r2SCAN+rVV10 gives carborundum (No. 187) (-1% [1-100] uniaxial strain) a lowest optical phonon at the zone centre (negative if imaginary) of 61.31 cm⁻¹.

SevenNet-l3i5 (machine-learned potential) predicts that Cd2HfZrO6 (P4/mmm) has a lowest optical phonon at the zone centre (negative if imaginary) of -172.7 cm⁻¹.

In experiments on ZrO2 (tetragonal, P42/nmc), the refractive index is 2.05 (film, visible region, approximate). In experiments on unstrained ZrO2 (baddeleyite, P21/c), the size of the birefringence is 0.07 (greatest minus least index). In experiments on unstrained ZrO2 (tetragonal, P42/nmc), the electronic permittivity is 4.9 (orientation average). GGA-PBEsol gives zirconium oxide (No. 137) (ε<sub>biax</sub> = -0.5% in the (001) plane) a lowest optical phonon at the zone centre (negative if imaginary) of 127.6 cm⁻¹, a mean electronic relative permittivity of 5.588, a long-wavelength refractive index (mean over directions) of 2.364 and a birefringence (extraordinary less ordinary index) of -0.115.

PET-MAD-S 1.6 (machine-learned potential) predicts that tin triphosphide (No. 166) (under 4 GPa pressure) has a lowest optical phonon at the zone centre (negative if imaginary) of 78.61 cm⁻¹.

DFT-LDA gives CdPbS<sub>2</sub> (No. 123) (under 6 GPa pressure) a lowest optical phonon at the zone centre (negative if imaginary) of 46.42 cm⁻¹.

PBE+U predicts that silver cobaltite (No. 166) has a lowest optical phonon at the zone centre (negative if imaginary) of -53.05 cm⁻¹.

MACE-MPA-0 (machine-learned potential) gives FeCoNi (No. 156) a lowest optical phonon at the zone centre (negative if imaginary) of 94.50 cm⁻¹.

MACE-MPA-0+D3(BJ) (machine-learned potential) gives zinc-blende aluminium nitride (ε<sub>biax</sub> = +2% in the (111) plane, all other strains zero) a lowest optical phonon at the zone centre (negative if imaginary) of 592.1 cm⁻¹.

PET-OMAD-S (machine-learned potential) predicts that AgBiV<sub>2</sub>O<sub>7</sub> (No. 5) has a lowest optical phonon at the zone centre (negative if imaginary) of 56.34 cm⁻¹.

GGA-PBEsol gives ordered Sn<sub>0.5</sub>Si<sub>0.5</sub>O<sub>2</sub> (No. 65) (ε<sub>biax</sub> = +1.5% in the (010) plane, all other strains zero) a lowest optical phonon at the zone centre (negative if imaginary) of 158.6 cm⁻¹ and a mean electronic relative permittivity of 4.232.

GGA-PBEsol predicts that Mg3Sb2 (P-3m1) (+1% biaxial strain in the (11-20) plane) has a lowest optical phonon at the zone centre (negative if imaginary) of 73.86 cm⁻¹.

r²SCAN gives ThSi (P63/mmc) a lowest optical phonon at the zone centre (negative if imaginary) of 62.56 cm⁻¹.

MACE-MPA-0 (machine-learned potential) gives Zn2SnGeO6 (R3) a lowest optical phonon at the zone centre (negative if imaginary) of 108.2 cm⁻¹.

GGA-PBE gives CuPt-ordered InGaAs2 (R3m) (+0.8% biaxial strain in the (0001) plane) a lowest optical phonon at the zone centre (negative if imaginary) of 49.77 cm⁻¹.

MACE-MPA-0 (machine-learned potential) gives a two-dimensional structure of zirconium(IV) selenide (uniaxially strained by -1.2% along a shortest lattice vector) a lowest optical phonon at the zone centre (negative if imaginary) of 122.4 cm⁻¹.

MACE-MPA-0 (machine-learned potential) predicts that epsilon-titanium dihydride (No. 139) (remark: doubtful: it relaxed to a cell whose proportions differ from the given one's by over 8%) has a lowest optical phonon at the zone centre (negative if imaginary) of 1049 cm⁻¹.

PW91 predicts that rutile TiO2 (P42/mnm) has a lowest optical phonon at the zone centre (negative if imaginary) of -56.92 cm⁻¹.

GGA-PBEsol gives Na3BiO4 (Cmmm) (-2.4% biaxial strain in the (001) plane, other dimensions held) a lowest optical phonon at the zone centre (negative if imaginary) of 83.38 cm⁻¹.

GGA-PBE predicts that ordered SnZr<sub>0.5</sub>Ti<sub>0.5</sub>O<sub>3</sub> (No. 99) has a lowest optical phonon at the zone centre (negative if imaginary) of -52.21 cm⁻¹, a mean electronic relative permittivity of 6.255, a long-wavelength refractive index (mean over directions) of 2.501 and a birefringence (extraordinary less ordinary index) of -0.044.

GGA-PBE predicts that lonsdaleite germanium has a lowest optical phonon at the zone centre (negative if imaginary) of 52.08 cm⁻¹.

GGA-PBE predicts that CaGe2 (P-3m1) has a lowest optical phonon at the zone centre (negative if imaginary) of 141.6 cm⁻¹.

MACE-MPA-0 (machine-learned potential) predicts that Fe<sub>3</sub>Co<sub>2</sub>Ni<sub>7</sub> (No. 25) has a lowest optical phonon at the zone centre (negative if imaginary) of 108.6 cm⁻¹.

GGA-PBEsol predicts that ordered In<sub>0.25</sub>Sc<sub>0.25</sub>Al<sub>0.5</sub>N (No. 111) has a lowest optical phonon at the zone centre (negative if imaginary) of 167.4 cm⁻¹.

SevenNet-l3i5+D3(BJ) (machine-learned potential) predicts that ordered MgGe<sub>0.5</sub>Sn<sub>0.5</sub>O<sub>3</sub> (No. 9) has a lowest optical phonon at the zone centre (negative if imaginary) of 61.51 cm⁻¹.